Calculated properties

compound	case	method	remark	isotropic part of the 29Si hyperfine tensor at the atom with the largest spin, charge state 0 [MHz]
interstitial H near the SiO2/Si0.75Ge0.25(110) interface, with Si0.75Ge0.25 strained to match Si	0.3 Å into the Si0.75Ge0.25 from interface 1, bonded to 2 Si at charge +1, bonded to 1 Si at charge -1	HSE06	one site in one model; its rebonding leaves an atom further out short of a bond; this method missed its lab check	-277.2